Calculated properties

1. CuTaO3 in C2/m, at 600 K: r2SCAN lattice thermal conductivity (κl) along [100] 1.8 W m⁻¹ K⁻¹, lattice thermal conductivity κl in the b direction 1.4 W m⁻¹ K⁻¹, phonon thermal conductivity parallel to c 1.7 W m⁻¹ K⁻¹
2. Ca2 Cl1 O4 V1 in Pbcm, temperature: 600 K: r2SCAN phonon thermal conductivity 1.4 W m⁻¹ K⁻¹, isotopically pure lattice thermal conductivity 1.4 W m⁻¹ K⁻¹, lattice thermal conductivity of a polycrystal with 100 nm grains 1.3 W m⁻¹ K⁻¹, lattice thermal diffusivity 0.55 mm²/s, isochoric volumetric heat capacity 2.48 MJ/(m³ K), heat-capacity-weighted relative anharmonic linewidth (% of phonon frequency) 7.2
3. GeSi2S6 in C2/c, at 600 K: r2SCAN lattice thermal conductivity (κl) along [100] 1.7 W m⁻¹ K⁻¹, lattice thermal conductivity κl in the b direction 1.5 W m⁻¹ K⁻¹, phonon thermal conductivity parallel to c 1.3 W m⁻¹ K⁻¹
4. monoclinic double perovskite La2MgHfO6, temperature: 300 K: r2SCAN lattice thermal conductivity (κl) along [100] 4.1 W m⁻¹ K⁻¹, lattice thermal conductivity κl in the b direction 3.5 W m⁻¹ K⁻¹, phonon thermal conductivity parallel to c 4.2 W m⁻¹ K⁻¹
5. MgHg2CdTe4 in I-42m, at 300 K: r2SCAN+rVV10 lattice thermal conductivity (κl) along [100] 0.79 W m⁻¹ K⁻¹, lattice thermal conductivity κl in the b direction 0.79 W m⁻¹ K⁻¹, phonon thermal conductivity parallel to c 0.53 W m⁻¹ K⁻¹
6. S1 Zr2 in Pnnm, temperature: 600 K: r2SCAN (remark: metallic, and in good metals electrons carry most of the heat; by PBEsol, their part is 6.1 W/(m K) at 300 K; the lattice part leaves out scattering by electrons, so may be too high) phonon thermal conductivity 3.8 W m⁻¹ K⁻¹, isotopically pure lattice thermal conductivity 3.9 W m⁻¹ K⁻¹, lattice thermal conductivity of a polycrystal with 100 nm grains 2.8 W m⁻¹ K⁻¹, lattice thermal diffusivity 1.8 mm²/s, isochoric volumetric heat capacity 2.17 MJ/(m³ K), heat-capacity-weighted relative anharmonic linewidth (% of phonon frequency) 1.5
7. ordered Hg0.5Zn0.5S in Cm, temperature: 300 K: r2SCAN phonon thermal conductivity 1.3 W m⁻¹ K⁻¹, isotopically pure lattice thermal conductivity 1.4 W m⁻¹ K⁻¹, lattice thermal conductivity of a polycrystal with 100 nm grains 1.0 W m⁻¹ K⁻¹, lattice thermal diffusivity 0.79 mm²/s, isochoric volumetric heat capacity 1.70 MJ/(m³ K), heat-capacity-weighted relative anharmonic linewidth (% of phonon frequency) 3.7
8. olivine-type CaYGaO4, temperature: 600 K: r2SCAN phonon thermal conductivity 4.8 W m⁻¹ K⁻¹, isotopically pure lattice thermal conductivity 4.9 W m⁻¹ K⁻¹, lattice thermal conductivity of a polycrystal with 100 nm grains 3.5 W m⁻¹ K⁻¹, lattice thermal diffusivity 1.7 mm²/s, isochoric volumetric heat capacity 2.76 MJ/(m³ K), heat-capacity-weighted relative anharmonic linewidth (% of phonon frequency) 3.4